{"formula": "Cl6CuK2Rh", "sg": "R-3, no. 148", "case": "temperature: 600, doping: 20", "xc": "scattering in proportion to the density of states in r2SCAN", "Seebeck coefficient with 10²⁰ electrons per cm³ at 600 K, with scattering in proportion to the density of states [μV/K]": -206, "Seebeck coefficient with 10²⁰ holes per cm³ at 600 K, with scattering in proportion to the density of states [μV/K]": 325}